DFT results

Task: estimate the DFT (r2SCAN) result for TaV2Re3 (P4/mmm) (no spin).
Answer: shear elastic modulus 149 GPa and Young modulus 383 GPa

Task: estimate the HSE06, changed by as much as spin-orbit coupling changes PBE's result for LiPbBr3 (Pnma) (gap: HSE06, wavelength: 589, thickness: 500).
Answer: calculated band gap with SOC 3.45 eV

Task: estimate the hybrid DFT (HSE06) result for RbBaBi (No. 189).
Answer: calculated VBM–CBM gap 0.57 eV

Q: What does DFT (PBE) give for CeCrTaO6 (No. 8)?
A: The maximum atomic magnetic moment μ_max is 2.14 μB, the magnetization is 0.29 T and the energy of the lowest non-ferromagnetic order relative to the ferromagnetic state is 3 meV per magnetic atom.

Task: estimate the r²SCAN+rVV10 result for Rb2NaSbCl6 (No. 225).
Answer: E_form -1.80 eV atom⁻¹

Q: What does r²SCAN+D4 give for C4S4F6 (No. 2)?
A: The total magnetic moment per atom is 0.00 μB per atom.

Q: What does DFT (r2SCAN) give for Rb2Ba9O9 (No. 139)?
A: The total magnetic moment per atom is 0.00 μB per atom.

Task: estimate the hybrid DFT (HSE06) result for KZn4P3 (No. 123).
Answer: calculated smallest direct band-gap energy Eg,dir 1.07 eV

Q: What does DFT (PBE) give for epsilon-FeO(OH)?
A: The total magnetic moment per atom is 0.00 μB per atom.

Task: estimate the DFT (r2SCAN) result for NbVCN (No. 164).
Answer: D_calc 7.09 g/cm³, formation energy with respect to competing phases 104 meV/atom, cohesive energy Ec 6.77 eV atom⁻¹ and DOS at the Fermi level 0.56 per eV per atom

Task: estimate the LDA against the same mixture result for Be2PdS3 (No. 131) (compare: mixture).
Answer: E(compound) − E(competing-phase mixture) in DFT-LDA 31 meV/atom

Task: estimate the DFT (r2SCAN) result for Fe12ZnN4 (No. 204).
Answer: volume per atom 10.9 Å3/atom

Q: What does DFT (r2SCAN) give for V4C2N (No. 91) (NSP calculation)?
A: The D_calc is 5.82 g/cm³, the cohesive energy Ec is 6.34 eV atom⁻¹ and the DOS at the Fermi level is 0.645 per eV per atom.

Task: estimate the DFT (r2SCAN) result for NaInSn (No. 62).
Answer: D_calc 5.06 g/cm³, cohesive energy Ec 2.49 eV atom⁻¹ and DOS at the Fermi level 0.21 per eV per atom

Q: What does DFT (r2SCAN) give for SrTi2O5 (No. 59)?
A: The E_form is -3.39 eV atom⁻¹.

Q: What does DFT (r2SCAN) give for LaIrBH (P4/nmm)?
A: The D_calc is 9.30 g/cm³, the formation energy with respect to competing phases is 52 meV/atom, the cohesive energy Ec is 5.65 eV atom⁻¹ and the DOS at the Fermi level is 0.25 per eV per atom.